Relaxed structures from a DFT study of these cases:
- hydridodimethylaluminium adsorbed on a full inhibitor layer of (dimethylamino)trimethylsilane (bound by SiMe3(NMe2) + H* → SiC3H9* + C2H7N; 2.8 per nm²) on amorphous SiO2 with 4.1 OH per nm²
- the reaction AlHMe2 → AlC2H6* + H* (AlHMe2 = hydridodimethylaluminium) at a full inhibitor layer of (dimethylamino)trimethylsilane (bound by SiMe3(NMe2) + H* → SiC3H9* + C2H7N; 2.8 per nm²) on amorphous SiO2 with 4.1 OH per nm²
- the reaction O-H* + AlHMe2 → O-AlHMe* + CH4 (AlHMe2 = hydridodimethylaluminium) at a full inhibitor layer of (dimethylamino)trimethylsilane (bound by SiMe3(NMe2) + H* → SiC3H9* + C2H7N; 2.8 per nm²) on amorphous SiO2 with 4.1 OH per nm²
- the reaction O-[C3H9Si]* + AlHMe2 → O-AlHMe* + [C3H9Si]Me (AlHMe2 = hydridodimethylaluminium) at a full inhibitor layer of (dimethylamino)trimethylsilane (bound by SiMe3(NMe2) + H* → SiC3H9* + C2H7N; 2.8 per nm²) on amorphous SiO2 with 4.1 OH per nm²
- hydridodimethylaluminium adsorbed on a full inhibitor layer of (dimethylamino)trimethylsilane (bound by SiMe3(NMe2) + H* → SiC3H9* + C2H7N; 2.8 per nm²), less one molecule per cell, on amorphous SiO2 with 4.1 OH per nm²
- the reaction O-H* + AlHMe2 → O-AlHMe* + CH4 (AlHMe2 = hydridodimethylaluminium) at a full inhibitor layer of (dimethylamino)trimethylsilane (bound by SiMe3(NMe2) + H* → SiC3H9* + C2H7N; 2.8 per nm²), less one molecule per cell, on amorphous SiO2 with 4.1 OH per nm²
- the reaction AlHMe2 → AlC2H6* + H* (AlHMe2 = hydridodimethylaluminium) at a full inhibitor layer of (dimethylamino)trimethylsilane (bound by SiMe3(NMe2) + H* → SiC3H9* + C2H7N; 2.8 per nm²), less one molecule per cell, on amorphous SiO2 with 4.1 OH per nm²
- the reaction O-[C3H9Si]* + AlHMe2 → O-AlHMe* + [C3H9Si]Me (AlHMe2 = hydridodimethylaluminium) at a full inhibitor layer of (dimethylamino)trimethylsilane (bound by SiMe3(NMe2) + H* → SiC3H9* + C2H7N; 2.8 per nm²), less one molecule per cell, on amorphous SiO2 with 4.1 OH per nm²

They can include metastable forms and reference structures, such as a clean host or a free molecule. Learned potentials proposed many of the starting structures, and made any amorphous part.

A slab (AlC11H43O60Si32), relaxed in r2SCAN+rVV10 with the first 34 atoms held:
147
Lattice="12.0481 0 0 -0.1842 12.0409 0 0 0 27.5" pbc="T T F"
H 6.495 8.504 6
H 1.397 2.37 6.221
H 5.891 4.253 6.189
H 11.44 11.547 6.235
O 0.269 11.591 6.618
O 0.771 2.226 6.933
O 8.161 3.645 7.092
H 10.633 4.226 7.212
Si 6.606 3.958 7.436
Si 6.571 8.685 7.449
Si 0.771 0.764 7.654
O 7.192 10.182 7.743
H 2.94 4.14 7.884
Si 9.444 3.98 8.027
O 5.941 2.668 8.148
O 7.549 7.546 8.092
O 5.076 8.57 8.086
O 2.237 0.405 8.21
O 6.488 5.182 8.481
O 9.145 0.083 8.704
O 11.695 0.874 8.784
O 9.067 5.368 8.81
O 3.884 10.753 8.875
O 9.703 2.679 8.951
Si 7.654 6.183 8.968
Si 7.948 10.878 9
Si 3.326 0.06 9.347
Si 10.2 1.178 9.301
Si 4.285 9.267 9.312
O 8.806 9.659 9.647
O 2.968 8.441 9.835
O 6.863 11.426 10.101
O 5.329 9.28 10.562
O 2.308 11.819 10.685
Si 3.016 4.308 9.327
O 3.038 5.903 9.462
O 4.471 1.161 9.661
Si 5.355 2.516 9.653
O 4.377 3.743 9.99
O 1.798 3.619 10.141
O 7.301 6.428 10.525
Si 2.848 7.023 10.58
O 6.555 2.635 10.739
O 10.346 1.104 10.908
Si 9.206 9.488 11.219
O 1.403 6.767 11.275
O 10.672 10.041 11.54
O 11.751 3.279 11.553
O 4.13 7.045 11.593
O 9.058 3.195 11.73
Si 1.318 3.33 11.664
O 9.011 7.962 11.696
Si 7.112 11.488 11.721
Si 10.465 2.379 11.916
Si 7.619 2.469 11.939
Si 7.674 7.081 11.94
Si 4.972 8.408 11.919
Si 1.996 0.296 12.126
O 7.92 0.887 12.062
O 8.181 10.361 12.098
O 1.984 1.931 12.183
O 0.309 11.847 12.383
O 6.42 7.977 12.508
O 1.739 4.579 12.64
Si 1.187 6.12 12.761
O 5.913 11.266 12.79
O 4.027 9.269 12.895
Si 11.375 10.664 12.862
O 7.976 5.993 13.098
O 2.75 11.62 13.234
O 10.696 1.898 13.43
O 7.078 2.906 13.401
O 11.753 6.078 13.41
O 0.179 9.416 13.443
O 1.952 7.234 13.681
O 10.319 11.361 13.903
Si 3.363 10.3 13.955
Si 1.141 8.487 14.371
Si 5.919 11.376 14.436
Si 10.212 0.817 14.535
H 1.479 1.429 14.544
H 4.162 3.274 14.551
H 4.936 4.864 14.569
Si 8.316 6.392 14.638
O 9.744 7.127 14.699
O 6.09 0.905 14.818
O 8.663 1.228 14.846
Si 7.253 2.015 14.759
H 6.792 8.013 14.764
Si 11.25 6.531 14.922
O 2.291 9.505 14.87
O 4.508 10.796 14.962
C 4.428 4.12 15.19
O 7.101 10.567 15.158
O 7.121 7.267 15.278
O 0.154 7.771 15.429
H 3.497 4.569 15.545
C 1.655 1.671 15.591
O 8.508 5.067 15.603
H 1.567 2.757 15.681
H 7.837 4.324 15.71
H 2.683 1.39 15.827
O 10.988 0.967 15.922
O 6.973 3.063 15.973
O 11.217 5.336 15.965
H 9.861 10.122 16.243
H 0.24 10.464 16.177
H 3.499 7.197 16.505
Si 5.489 3.611 16.628
H 9.165 8.55 16.641
Si 0.407 0.85 16.698
Si 7.478 10.369 16.799
C 9.158 9.606 16.899
Al 9.832 5.1 17.037
C 0.537 11.087 17.02
H 4.609 1.325 17.082
H 5.992 8.39 17.097
H 6.279 5.915 17.157
H 1.591 10.888 17.228
H 8.555 0.594 17.369
H 9.829 2.532 17.418
H 2.203 6.349 17.388
C 2.863 7.216 17.39
H 2.259 8.12 17.383
H 6.792 0.561 17.503
C 4.727 2.255 17.642
C 6.137 9.35 17.59
H 5.183 9.884 17.588
C 5.92 5.049 17.715
C 7.517 12.021 17.66
H 9.469 6.457 17.793
H 9.532 9.691 17.923
H -0.046 10.754 17.881
H 3.735 2.576 17.973
C 9.551 3.423 17.981
H 0.278 2.82 18.204
H 8.493 3.322 18.242
C 0.372 1.74 18.326
H 5.021 5.359 18.252
H 3.488 7.207 18.281
H 5.323 2.049 18.533
H 6.673 4.785 18.46
H 6.403 9.147 18.632
H 7.597 11.839 18.736
H 1.316 1.539 18.842
H 10.103 3.402 18.924
H 11.61 1.397 18.972

A slab (AlC10H39O60Si32), relaxed in r2SCAN+rVV10 with the first 34 atoms held:
142
Lattice="12.0481 0 0 -0.1842 12.0409 0 0 0 27.5" pbc="T T F"
H 6.495 8.504 6
H 1.397 2.37 6.221
H 5.891 4.253 6.189
H 11.44 11.547 6.235
O 0.269 11.591 6.618
O 0.771 2.226 6.933
O 8.161 3.645 7.092
H 10.633 4.226 7.212
Si 6.606 3.958 7.436
Si 6.571 8.685 7.449
Si 0.771 0.764 7.654
O 7.192 10.182 7.743
H 2.94 4.14 7.884
Si 9.444 3.98 8.027
O 5.941 2.668 8.148
O 7.549 7.546 8.092
O 5.076 8.57 8.086
O 2.237 0.405 8.21
O 6.488 5.182 8.481
O 9.145 0.083 8.704
O 11.695 0.874 8.784
O 9.067 5.368 8.81
O 3.884 10.753 8.875
O 9.703 2.679 8.951
Si 7.654 6.183 8.968
Si 7.948 10.878 9
Si 3.326 0.06 9.347
Si 10.2 1.178 9.301
Si 4.285 9.267 9.312
O 8.806 9.659 9.647
O 2.968 8.441 9.835
O 6.863 11.426 10.101
O 5.329 9.28 10.562
O 2.308 11.819 10.685
Si 3.016 4.307 9.327
O 3.04 5.902 9.46
O 4.471 1.161 9.661
Si 5.354 2.515 9.652
O 4.377 3.743 9.991
O 1.799 3.616 10.141
O 7.301 6.425 10.526
Si 2.848 7.022 10.578
O 6.556 2.635 10.736
O 10.347 1.105 10.908
Si 9.205 9.487 11.22
O 1.401 6.764 11.27
O 10.672 10.036 11.548
O 11.752 3.28 11.553
O 4.129 7.046 11.593
O 9.058 3.198 11.727
Si 1.319 3.328 11.665
O 9.009 7.962 11.695
Si 7.112 11.49 11.72
Si 10.465 2.381 11.915
Si 7.619 2.471 11.936
Si 7.672 7.081 11.94
Si 4.972 8.408 11.919
Si 1.992 0.293 12.126
O 7.92 0.889 12.062
O 8.18 10.363 12.098
O 1.981 1.927 12.185
O 0.305 11.844 12.383
O 6.42 7.978 12.506
O 1.743 4.578 12.639
Si 1.189 6.118 12.757
O 5.912 11.271 12.789
O 4.028 9.271 12.895
Si 11.37 10.664 12.87
O 7.978 5.998 13.102
O 2.741 11.613 13.237
O 10.693 1.901 13.43
O 7.073 2.913 13.395
O 11.757 6.072 13.41
O 0.173 9.421 13.463
O 1.951 7.237 13.672
O 10.313 11.367 13.906
Si 3.362 10.297 13.959
Si 1.143 8.484 14.377
Si 5.916 11.384 14.434
Si 10.203 0.824 14.534
H 4.143 3.251 14.547
H 1.593 1.342 14.586
H 4.9 4.848 14.565
Si 8.322 6.403 14.639
O 9.755 7.128 14.699
O 6.082 0.914 14.814
O 8.654 1.237 14.841
Si 7.245 2.024 14.755
H 6.828 8.055 14.788
Si 11.257 6.521 14.924
O 2.298 9.494 14.878
O 4.508 10.801 14.961
C 4.402 4.099 15.186
O 7.102 10.58 15.157
O 7.137 7.287 15.282
O 0.17 7.752 15.438
H 3.467 4.536 15.544
C 1.623 1.726 15.603
H 1.391 2.794 15.551
O 8.504 5.077 15.606
H 7.831 4.337 15.709
O 10.97 0.977 15.925
H 2.646 1.614 15.964
O 6.962 3.074 15.967
O 11.214 5.321 15.96
H 9.856 10.095 16.218
H 0.244 10.507 16.15
Si 5.475 3.609 16.623
Si 0.39 0.879 16.703
H 9.152 8.54 16.665
Si 7.484 10.383 16.796
C 9.156 9.603 16.895
Al 9.83 5.102 17.038
C 0.537 11.116 17.005
H 4.606 1.321 17.091
H 6.301 5.902 17.137
H 5.956 8.434 17.085
H 1.589 10.913 17.216
H 8.594 0.593 17.362
H 9.787 2.536 17.43
H 6.832 0.59 17.497
C 6.13 9.383 17.591
H 5.192 9.941 17.607
C 4.74 2.248 17.651
C 5.883 5.064 17.696
C 7.547 12.036 17.654
H 9.484 6.465 17.789
H 9.543 9.711 17.912
H -0.051 10.767 17.857
H 3.759 2.567 18.015
C 9.525 3.435 17.99
H 0.26 2.839 18.224
H 4.965 5.418 18.172
C 0.343 1.757 18.337
H 8.466 3.354 18.252
H 5.363 2.038 18.524
H 6.583 4.801 18.491
H 6.404 9.158 18.626
H 7.625 11.853 18.731
H 1.28 1.543 18.861
H 10.078 3.408 18.932
H 11.573 1.416 18.972

A slab (C9H36O60Si32), relaxed in r2SCAN+rVV10 with the first 34 atoms held:
137
Lattice="12.0481 0 0 -0.1842 12.0409 0 0 0 27.5" pbc="T T F"
H 6.495 8.504 6
H 1.397 2.37 6.221
H 5.891 4.253 6.189
H 11.44 11.547 6.235
O 0.269 11.591 6.618
O 0.771 2.226 6.933
O 8.161 3.645 7.092
H 10.633 4.226 7.212
Si 6.606 3.958 7.436
Si 6.571 8.685 7.449
Si 0.771 0.764 7.654
O 7.192 10.182 7.743
H 2.94 4.14 7.884
Si 9.444 3.98 8.027
O 5.941 2.668 8.148
O 7.549 7.546 8.092
O 5.076 8.57 8.086
O 2.237 0.405 8.21
O 6.488 5.182 8.481
O 9.145 0.083 8.704
O 11.695 0.874 8.784
O 9.067 5.368 8.81
O 3.884 10.753 8.875
O 9.703 2.679 8.951
Si 7.654 6.183 8.968
Si 7.948 10.878 9
Si 3.326 0.06 9.347
Si 10.2 1.178 9.301
Si 4.285 9.267 9.312
O 8.806 9.659 9.647
O 2.968 8.441 9.835
O 6.863 11.426 10.101
O 5.329 9.28 10.562
O 2.308 11.819 10.685
Si 3.013 4.302 9.327
O 3.042 5.898 9.452
O 4.471 1.16 9.661
Si 5.356 2.515 9.656
O 4.373 3.74 9.991
O 1.795 3.616 10.148
O 7.289 6.452 10.516
Si 2.86 7.019 10.568
O 6.542 2.637 10.758
O 10.337 1.099 10.907
Si 9.211 9.479 11.212
O 1.413 6.774 11.257
O 10.691 10.015 11.505
O 11.738 3.275 11.555
O 4.138 7.037 11.584
O 9.041 3.186 11.745
Si 1.306 3.326 11.668
O 9.007 7.961 11.704
Si 7.114 11.475 11.719
Si 10.451 2.374 11.916
Si 7.67 7.078 11.943
Si 4.971 8.405 11.919
Si 7.601 2.463 11.965
Si 1.994 0.294 12.129
O 7.899 0.879 12.072
O 8.201 10.367 12.092
O 1.971 1.929 12.199
O 0.309 11.834 12.374
O 6.41 7.964 12.53
O 1.717 4.582 12.641
Si 1.184 6.129 12.735
Si 11.378 10.642 12.83
O 5.915 11.216 12.782
O 3.991 9.257 12.877
O 7.983 5.953 13.049
O 11.727 6.133 13.333
O 2.739 11.623 13.256
O 10.689 1.88 13.424
O 7.068 2.876 13.439
O 0.182 9.398 13.421
O 1.945 7.223 13.683
O 10.301 11.32 13.854
Si 3.352 10.286 13.955
Si 1.133 8.481 14.363
Si 5.927 11.324 14.427
Si 10.209 0.767 14.496
H 4.268 3.523 14.629
Si 8.348 6.168 14.623
O 9.713 7.039 14.717
O 6.085 0.851 14.806
O 8.662 1.152 14.829
Si 7.257 1.953 14.776
H 5.216 5.01 14.756
H 6.647 7.582 14.825
H 1.884 1.802 14.897
Si 11.242 6.539 14.859
O 2.271 9.501 14.882
O 4.518 10.74 14.956
H 0.793 3.179 15.144
O 7.119 10.53 15.147
C 4.617 4.293 15.322
O 8.714 4.8 15.396
O 7.115 6.927 15.354
O 0.136 7.756 15.415
C 1.373 2.404 15.652
H 8.036 4.167 15.715
H 3.735 4.822 15.695
O 11.019 0.875 15.862
H 10.559 4.783 15.929
O 11.383 5.291 15.873
O 7.022 2.92 16.056
H 2.141 2.91 16.239
H 9.961 10.22 16.333
H 9.274 8.598 16.392
H 1.313 11.269 16.496
Si 0.282 1.37 16.746
Si 5.598 3.562 16.723
C 9.23 9.588 16.843
Si 7.531 10.318 16.768
H 4.376 1.405 16.902
H 6.232 8.229 17.158
H 8.524 0.573 17.343
C 0.976 11.883 17.335
H 5.244 9.67 17.442
H 6.771 0.447 17.544
H 6.726 5.639 17.461
C 4.653 2.211 17.584
C 6.241 9.24 17.566
C 7.531 11.955 17.662
H 2.043 0.099 17.927
H 11.233 3.297 17.855
C 6.169 4.835 17.943
H 9.54 9.5 17.888
H 3.732 2.629 18.001
H 0.324 11.265 17.957
C 11.684 2.358 18.183
H 5.22 1.787 18.415
H 5.31 5.287 18.445
H 6.438 9.164 18.638
H 10.933 1.793 18.74
H 6.803 4.383 18.71
H 7.661 11.759 18.731
H 0.444 2.609 18.874

A slab (AlC11H43O60Si32), relaxed in r2SCAN+rVV10 with the first 34 atoms held:
147
Lattice="12.0481 0 0 -0.1842 12.0409 0 0 0 27.5" pbc="T T F"
H 6.495 8.504 6
H 1.397 2.37 6.221
H 5.891 4.253 6.189
H 11.44 11.547 6.235
O 0.269 11.591 6.618
O 0.771 2.226 6.933
O 8.161 3.645 7.092
H 10.633 4.226 7.212
Si 6.606 3.958 7.436
Si 6.571 8.685 7.449
Si 0.771 0.764 7.654
O 7.192 10.182 7.743
H 2.94 4.14 7.884
Si 9.444 3.98 8.027
O 5.941 2.668 8.148
O 7.549 7.546 8.092
O 5.076 8.57 8.086
O 2.237 0.405 8.21
O 6.488 5.182 8.481
O 9.145 0.083 8.704
O 11.695 0.874 8.784
O 9.067 5.368 8.81
O 3.884 10.753 8.875
O 9.703 2.679 8.951
Si 7.654 6.183 8.968
Si 7.948 10.878 9
Si 3.326 0.06 9.347
Si 10.2 1.178 9.301
Si 4.285 9.267 9.312
O 8.806 9.659 9.647
O 2.968 8.441 9.835
O 6.863 11.426 10.101
O 5.329 9.28 10.562
O 2.308 11.819 10.685
Si 2.976 4.274 9.323
Si 5.328 2.534 9.641
O 2.809 5.843 9.602
O 4.448 1.18 9.656
O 1.813 3.372 10.001
O 4.374 3.787 9.97
O 7.315 6.417 10.532
Si 2.865 7.048 10.649
O 6.514 2.628 10.731
O 10.303 1.104 10.913
Si 9.189 9.498 11.223
O 11.731 3.247 11.391
Si 1.294 3.212 11.527
O 4.226 7.02 11.544
O 9.002 3.239 11.634
O 1.533 6.982 11.554
O 10.651 10.033 11.613
O 9.033 7.97 11.665
Si 7.097 11.516 11.72
Si 10.413 2.446 11.842
Si 7.585 2.497 11.918
Si 7.726 7.065 11.942
Si 5.025 8.392 11.922
Si 1.946 0.249 12.121
O 7.901 0.917 12.085
O 8.138 10.358 12.09
O 1.937 1.877 12.196
O 1.759 4.498 12.401
O 0.242 11.857 12.387
O 6.465 7.95 12.527
Si 1.076 5.941 12.714
O 5.867 11.324 12.763
O 4.045 9.197 12.926
Si 11.195 10.811 12.92
O 11.522 5.849 13.022
O 8.142 6.019 13.093
O 2.674 11.542 13.224
O 10.629 2.11 13.398
O 7.044 2.982 13.361
O 10.048 11.599 13.754
O 11.873 9.712 13.891
Si 3.33 10.24 13.943
O 1.34 6.604 14.178
H 4.413 4.012 14.301
Si 5.86 11.473 14.405
Si 10.135 1.01 14.476
H 5.456 5.423 14.472
Si 11.7 6.634 14.537
Si 8.724 6.4 14.572
O 10.13 7.193 14.552
H 0.577 3.39 14.747
O 6.053 1.007 14.791
Si 7.194 2.154 14.757
H 7.064 7.879 14.779
O 2.24 9.466 14.848
O 8.637 1.434 14.923
O 4.467 10.834 14.922
H 1.866 2.217 15.022
C 4.757 4.773 15.006
O 7.072 10.706 15.124
Si 0.667 9.423 15.241
H 3.887 5.374 15.284
O 7.594 7.292 15.328
C 1.162 2.89 15.52
O 9.026 5.057 15.453
H 8.3 4.45 15.692
O 11.1 0.993 15.754
O 0.125 7.959 15.756
O 11.642 5.567 15.883
O 6.968 3.219 15.952
H 1.741 3.658 16.037
H 10.747 5.164 15.965
H 9.438 9.119 16.109
H 0.413 10.382 16.319
Si 5.568 4.005 16.494
H 9.91 10.786 16.486
H 4.172 1.954 16.607
Si 0.064 1.933 16.676
Si 7.482 10.501 16.74
C 9.256 9.962 16.778
H 2.61 6.316 16.921
H 6.303 8.319 17.016
H 1.813 0.243 17.181
H 10.233 3.494 17.197
Al 0.132 6.8 17.227
C 4.466 2.743 17.302
H 6.841 5.974 17.29
H 8.193 0.829 17.365
C 6.294 9.291 17.506
H 5.276 9.689 17.468
H 6.471 0.48 17.571
C 7.477 0.067 17.674
H 3.557 3.229 17.665
C 6.155 5.251 17.735
C 1.079 0.81 17.756
C 11.026 2.996 17.76
C 1.963 6.459 17.791
H 9.537 9.657 17.789
H 9.723 7.126 17.919
H 5.306 5.808 18.139
H 4.959 2.28 18.16
H 0.45 0.102 18.3
H 11.602 3.759 18.29
H 2.048 5.567 18.421
C 10.678 7.028 18.444
H 2.383 7.287 18.372
H 1.63 1.402 18.493
H 10.536 2.374 18.514
H 6.663 4.76 18.569
H 6.55 9.134 18.558
H 7.453 11.911 18.738
H 10.59 6.17 19.118
H 10.786 7.911 19.082

A slab (C9H36O60Si32), relaxed in r2SCAN+rVV10 with the first 34 atoms held:
137
Lattice="12.0481 0 0 -0.1842 12.0409 0 0 0 27.5" pbc="T T F"
H 6.495 8.504 6
H 1.397 2.37 6.221
H 5.891 4.253 6.189
H 11.44 11.547 6.235
O 0.269 11.591 6.618
O 0.771 2.226 6.933
O 8.161 3.645 7.092
H 10.633 4.226 7.212
Si 6.606 3.958 7.436
Si 6.571 8.685 7.449
Si 0.771 0.764 7.654
O 7.192 10.182 7.743
H 2.94 4.14 7.884
Si 9.444 3.98 8.027
O 5.941 2.668 8.148
O 7.549 7.546 8.092
O 5.076 8.57 8.086
O 2.237 0.405 8.21
O 6.488 5.182 8.481
O 9.145 0.083 8.704
O 11.695 0.874 8.784
O 9.067 5.368 8.81
O 3.884 10.753 8.875
O 9.703 2.679 8.951
Si 7.654 6.183 8.968
Si 7.948 10.878 9
Si 3.326 0.06 9.347
Si 10.2 1.178 9.301
Si 4.285 9.267 9.312
O 8.806 9.659 9.647
O 2.968 8.441 9.835
O 6.863 11.426 10.101
O 5.329 9.28 10.562
O 2.308 11.819 10.685
Si 3.014 4.302 9.327
O 3.042 5.898 9.452
O 4.471 1.16 9.661
Si 5.356 2.515 9.656
O 4.374 3.74 9.992
O 1.797 3.616 10.149
O 7.289 6.453 10.515
Si 2.86 7.019 10.568
O 6.543 2.637 10.757
O 10.337 1.099 10.907
Si 9.211 9.479 11.212
O 1.414 6.773 11.259
O 10.691 10.014 11.503
O 11.739 3.276 11.556
O 4.138 7.038 11.584
O 9.042 3.187 11.745
Si 1.307 3.326 11.669
O 9.007 7.961 11.704
Si 7.114 11.476 11.719
Si 10.452 2.374 11.916
Si 7.671 7.078 11.943
Si 4.971 8.406 11.919
Si 7.601 2.463 11.964
Si 1.994 0.294 12.13
O 7.9 0.88 12.072
O 8.201 10.367 12.092
O 1.971 1.929 12.202
O 0.309 11.832 12.373
O 6.41 7.962 12.531
O 1.718 4.582 12.642
Si 1.185 6.129 12.736
Si 11.378 10.641 12.828
O 5.915 11.217 12.781
O 3.992 9.257 12.878
O 7.986 5.95 13.046
O 11.727 6.134 13.333
O 2.74 11.623 13.256
O 10.689 1.879 13.424
O 7.069 2.878 13.438
O 0.181 9.397 13.419
O 1.945 7.224 13.683
O 10.297 11.318 13.847
Si 3.352 10.287 13.956
Si 1.133 8.482 14.363
Si 5.927 11.326 14.427
Si 10.208 0.763 14.493
Si 8.35 6.161 14.62
H 4.238 3.527 14.672
O 9.713 7.036 14.716
O 6.083 0.853 14.804
O 8.662 1.153 14.828
Si 7.257 1.954 14.775
H 5.197 5.01 14.785
H 6.628 7.548 14.808
H 1.886 1.799 14.937
Si 11.243 6.539 14.859
O 2.27 9.504 14.883
O 4.519 10.74 14.956
O 7.122 10.537 15.146
H 0.809 3.188 15.178
O 7.114 6.917 15.35
C 4.606 4.293 15.361
O 8.721 4.793 15.389
O 0.134 7.758 15.415
C 1.372 2.403 15.689
H 8.042 4.163 15.713
H 3.734 4.824 15.753
O 11.021 0.862 15.858
H 10.565 4.779 15.926
O 11.387 5.292 15.875
O 7.025 2.919 16.057
H 2.139 2.896 16.289
H 9.294 8.637 16.31
H 9.976 10.261 16.389
H 1.331 11.286 16.558
Si 5.609 3.556 16.743
Si 0.262 1.372 16.764
C 9.236 9.59 16.831
Si 7.537 10.321 16.764
H 4.399 1.392 16.933
H 6.203 8.248 17.117
H 8.544 0.566 17.35
C 0.954 11.895 17.384
H 6.789 0.457 17.537
H 6.731 5.641 17.471
H 5.255 9.698 17.479
C 4.676 2.202 17.612
C 6.245 9.243 17.56
C 7.542 11.956 17.662
H 11.131 3.274 17.828
H 9.52 9.426 17.875
H 1.994 0.123 18.009
H 3.755 2.616 18.033
C 6.197 4.825 17.96
H 0.287 11.268 17.981
C 11.619 2.362 18.179
H 5.25 1.782 18.44
H 5.347 5.262 18.491
H 6.47 9.124 18.624
H 10.885 1.779 18.741
H 6.857 4.373 18.703
H 7.662 11.759 18.732
H 0.361 2.662 18.872

A slab (AlC11H43O60Si32), relaxed in r2SCAN+rVV10 with the first 34 atoms held:
147
Lattice="12.0481 0 0 -0.1842 12.0409 0 0 0 27.5" pbc="T T F"
H 6.495 8.504 6
H 1.397 2.37 6.221
H 5.891 4.253 6.189
H 11.44 11.547 6.235
O 0.269 11.591 6.618
O 0.771 2.226 6.933
O 8.161 3.645 7.092
H 10.633 4.226 7.212
Si 6.606 3.958 7.436
Si 6.571 8.685 7.449
Si 0.771 0.764 7.654
O 7.192 10.182 7.743
H 2.94 4.14 7.884
Si 9.444 3.98 8.027
O 5.941 2.668 8.148
O 7.549 7.546 8.092
O 5.076 8.57 8.086
O 2.237 0.405 8.21
O 6.488 5.182 8.481
O 9.145 0.083 8.704
O 11.695 0.874 8.784
O 9.067 5.368 8.81
O 3.884 10.753 8.875
O 9.703 2.679 8.951
Si 7.654 6.183 8.968
Si 7.948 10.878 9
Si 3.326 0.06 9.347
Si 10.2 1.178 9.301
Si 4.285 9.267 9.312
O 8.806 9.659 9.647
O 2.968 8.441 9.835
O 6.863 11.426 10.101
O 5.329 9.28 10.562
O 2.308 11.819 10.685
Si 3.004 4.298 9.328
O 3.026 5.894 9.463
O 4.474 1.16 9.663
Si 5.357 2.517 9.66
O 4.366 3.738 9.99
O 1.784 3.606 10.142
O 7.291 6.467 10.51
Si 2.858 7.022 10.574
O 6.533 2.649 10.778
O 10.338 1.103 10.902
Si 9.193 9.478 11.218
O 1.419 6.784 11.282
O 10.671 10.016 11.502
O 11.73 3.279 11.577
O 4.136 7.041 11.589
Si 1.299 3.322 11.666
O 9.009 7.962 11.722
Si 7.108 11.486 11.721
O 9.041 3.181 11.78
Si 10.45 2.36 11.931
Si 7.679 7.067 11.948
Si 4.983 8.399 11.922
O 7.923 0.88 12.036
Si 7.598 2.457 11.981
Si 1.972 0.3 12.113
O 8.176 10.358 12.103
O 1.962 1.929 12.204
O 0.285 11.84 12.318
O 6.414 7.936 12.534
O 1.741 4.571 12.633
Si 1.204 6.11 12.748
Si 11.418 10.613 12.801
O 5.91 11.291 12.803
O 4.019 9.263 12.893
O 8.018 5.892 12.986
O 2.693 11.606 13.235
O 11.747 6.101 13.344
O 0.279 9.371 13.301
O 10.715 1.802 13.41
O 7.054 2.813 13.472
O 1.96 7.186 13.722
Si 3.322 10.291 13.936
O 10.408 11.24 13.919
Si 1.143 8.473 14.336
Si 5.881 11.355 14.448
Si 10.255 0.698 14.495
Si 8.56 5.729 14.502
O 8.667 0.988 14.75
Si 7.329 1.898 14.801
O 9.232 4.279 14.79
O 9.73 6.827 14.774
O 6.107 0.853 14.925
Si 11.308 6.494 14.887
O 2.272 9.489 14.887
O 4.443 10.82 14.945
H 5.475 7.804 15.066
O 6.965 10.433 15.195
H 6.704 6.597 15.437
O 0.081 7.825 15.37
H 8.79 3.834 15.534
H 5.07 4.809 15.514
H 4.316 3.218 15.603
O 7.354 5.901 15.56
H 1.726 0.796 15.808
O 10.983 0.937 15.899
H 11.134 4.563 15.971
O 11.694 5.349 15.955
O 7.366 2.809 16.138
C 5.442 8.144 16.108
C 4.759 4.022 16.199
H 8.932 8.413 16.183
H 4.446 8.569 16.241
H 3.239 0.037 16.323
Si 6.714 9.461 16.535
C 2.421 0.681 16.645
H 3.97 4.418 16.843
H 5.504 7.284 16.781
H 2.842 1.666 16.86
H 11.631 10.786 16.886
C 8.388 8.843 17.023
Si 6.174 3.351 17.204
Al 10.31 1.7 17.294
H 10.279 3.287 17.258
H 0.903 9.743 17.412
H 8.977 9.684 17.401
H 5.163 1.116 17.569
C 0.269 10.581 17.71
H 4.994 10.85 17.657
H 8.33 8.09 17.812
H 8.276 0.398 17.876
H 0.222 2.16 17.925
H 7.4 5.415 17.866
C 5.935 10.383 17.954
Si 1.514 0.018 18.131
C 5.557 1.909 18.204
C 9.177 0.636 18.447
C 6.984 4.547 18.373
H 6.576 11.142 18.401
H 11.729 10.25 18.57
H 5.701 9.653 18.736
H 9.451 11.727 18.732
C 0.468 1.474 18.755
H 6.331 1.486 18.846
H 4.743 2.251 18.851
H 7.791 4.046 18.914
H 6.258 4.888 19.115
H 3.068 10.69 19.245
H 11.633 1.189 19.333
H 8.862 1.15 19.358
H 1.058 2.122 19.41
C 2.493 11.578 19.516
H 3.39 0.33 19.752
H 1.937 11.342 20.428
